| Formula | Symmetry | Case | Method | Result |
|---|---|---|---|---|
| stannite Cu2ZnGeSe4 | I-42m, No. 121 | Re substituting for Cu, substitution level 1/8 | BEEF-vdW | ΔE_sub 2.99 eV |
| Ti3Mo2Pt | P4/mmm | - | DFT (PBEsol) | DOS within ~0.4 eV of EF 0.957 states/eV per atom |
| Cd4S3Te | P-4m2 | P substituting for S (site 2 of 2), 1 in 12 | MS-PBEl | computed largest spacing between adjacent energy levels near the Fermi level 0.960 eV; computed ε(lowest unoccupied) − ε(highest occupied) 0.000 eV |
| Mg2AgInS4 | Cm | (010) surface, 4.1 Å film | AM05 | electron affinity (EA) 3.51 eV |